r2SCAN ΔSCF on r2SCAN+rVV10 geometries run on fluorine-terminated m-HfO2(001) with a bridging F density of 7.6 nm⁻², surface Hf atom (bonded to 4 O and 2 F, and to O of the adsorbate; 1.0 Å below the adsorbate-free surface's top heavy atom) beside reacted hexafluoroacetylacetone (enol) (split into C5HF6O2 (on Hf) and H (on O)), 0.95 nm⁻² coverage (remark: its lab check passed, but had no case like this; one of several forms of this termination; the surface is metastable, as it has a lower form; its calibration, in a metal, may not carry over; other products may be lower; less sure for a transition metal in a compound) finished: Hf 4f7/2 BE (vs. E_vac of the adsorbate-free surface, one-point calibration to experiment) = 22.67 eV